1. V_Al at a (21-30) 180° domain wall in wurtzite AlN, IDB*, kink density 1 per 2.5 cells, wall displacement via kink migration, charge -3, wall coverage one defect per 123 Å²: LDA on r2SCAN+rVV10 geometries (remark: not checked against measurements; uncorrected for its images' field, which can attract the wall) energy difference between the two domains (absolute value) 0.000 eV